{"formula": "cubic In2O3", "case": "substitutional Tc on the In site (TcIn), charge +2, spin 1, on the In site with 6 O at a mean 2.19 Å, about C2 symmetry, nucleus: Tc with 6 O at 1.90 to 2.13 Å, part of the defect and with the most spin", "xc": "DD-PBE0 on HSE06 geometries", "remark": "not checked against measurements", "eQV_zz/h for the technetium-99 nucleus [MHz]": 41.0}
{"formula": "rock-salt MgO", "case": "substitutional Tc on the Mg site (TcMg), charge +1, spin 1, about D4h symmetry, nucleus: Tc with 6 O at 2.05 to 2.12 Å, part of the defect and with the most spin", "xc": "HSE06", "remark": "not checked against measurements", "eQV_zz/h for the technetium-99 nucleus [MHz]": -42.4, "EFG asymmetry (Vxx − Vyy)/Vzz": 0.00}
{"formula": "corundum (Al2O3)", "case": "substitutional Tc on the Al site (TcAl), charge +2, spin 1, about C1 symmetry, nucleus: Tc with 6 O at 1.85 to 1.99 Å, part of the defect and with the most spin", "xc": "r2SCAN on HSE06 geometries", "remark": "not checked against measurements; the sign means little, as η is near 1", "eQV_zz/h for the technetium-99 nucleus [MHz]": 37.6}
{"formula": "wurtzite GaN", "sg": "P63mc", "case": "Tc on Ga's site, charge +2, spin 1, about C3v symmetry, nucleus: Tc with 4 N at 1.90 to 1.92 Å, part of the defect and with the most spin", "xc": "r2SCAN on HSE06 geometries", "remark": "not checked against measurements", "eQV_zz/h for the technetium-99 nucleus [MHz]": -3.92}